Simulation summary

| compound | case | functional | remark | electric quadrupole coupling constant C_Q of the O-17 nucleus [MHz] |
|---|---|---|---|---|
| a-InGaZnO$_{4}$ (low density, 4.75 g/cc) | O atom (bonded to 1 In and 2 Ga; 3.86 Å from the defect) at interstitial H (charge -1; as a hydroxyl; nearest metals Ga at 2.4 Å, In at 2.5 Å, Zn at 2.7 Å, In at 2.9 Å and In at 3.0 Å) | HSE06 on r²SCAN geometries | such values missed their lab check; a learned potential made the glass; metals trap two of the electrons, and in HSE06 such forms are almost never as stable as charge +1; the sign means little, as η is near 1 | 5.46 |